DFT results

DD-PBE0 on HSE06 geometries gives Cr on Si's site in 4H-SiC (P63mc) (4H polytype, charge -2, spin 2, on the quasi-cubic site of Si, about C3v symmetry, nucleus: C with 3 Si at 1.83 Å and 1 Cr at 2.05 Å, 2.05 Å from the atom with the most spin) a ¹³C Fermi contact term a of -11.9 MHz, a dipolar part of the ¹³C hyperfine interaction, (A∥ − A_iso)/2 of -0.24 MHz and an atomic spin population (Voronoi partitioning) of 0.001 electrons.